Calculated properties

Task: estimate the rev-vdW-DF2 result for Zr(cyclo[C(CH2)CHCHCHCH])(MeCp) adsorbed on Al-terminated D023-ZrAl3(110).
Answer: minimum adsorbate–surface Zr–Al distance 3.08 angstrom, shortest bond from adsorbate Zr to surface Zr 3.26 angstrom, minimum adsorbate–surface C–Al distance 2.04 angstrom, max. C-C bond length (adsorbate) 1.50 angstrom and longest intra-adsorbate Zr-C bond length 2.75 angstrom